Calculated properties

[DFT (r2SCAN)] La₂Cu₂O₅ in Pbam, calcium substituting for lanthanum, 1 of 8 replaced: density of states within about 0.4 eV of the Fermi level = 0.228 states/eV per atom
[MS-PBEl] Ge₂Si in Pmm2, aluminum substituting for silicon (site 1 of 4), 1 of 16 replaced (remark: doubtful: it includes the strain energy of another functional's geometry): substitution energy = 0.37 eV
[r2SCAN+rVV10] NaO(010) in Immm, 14.5 Å thick: electron affinity = 2.10 eV
[DFT (PBEsol)] Ba₂SrNBi in P2/m, tin substituting for bismuth, 1 of 6 replaced (remark: doubtful): substitution energy = 1.05 eV